Calculated properties

compound & space group & case & method & remark & energy of substitution [eV] \\
\hline
Ga5Al3P3As5 & P3m1 & Si substituting for Ga (site 1 of 5), 1 in 15 & HSE06 hybrid DFT & doubtful: it includes the strain energy of another functional's geometry & 1.8 \\
tetragonal Cu$_3$Ag$_5$ & P4mm, no. 99 & point defect Fe$_\text{Cu}$ (site 1 of 3), sublattice concentration 1/12 & r2SCAN+rVV10 & doubtful: it includes the strain energy of another functional's geometry & 0.8 \\
zinc-blende GaP & F-43m & Pd substituting for Ga, 1 in 27 & PET-OMat-S (machine-learned potential) & - & 1.6 \\
FeSi-type AlPd & - & point defect Ge$_\text{Pd}$, sublattice concentration 1/16 & SevenNet-l3i5 (machine-learned potential) & - & 2.1 \\